Simulation summary

1. Mo2WZrS8 (space group P3m1, #156), neutral S vacancy (site 4 of 8), 36-atom supercell, elemental reference states: LDA (remark: doubtful: it includes the strain energy of another functional's geometry) defect formation energy 3.6 eV
2. Ga4InCuO8 (space group F-43m, #216), neutral O vacancy (next to 1 Cu and 3 Ga), 28-atom supercell, elemental reference states: PBEsol defect formation energy 4.1 eV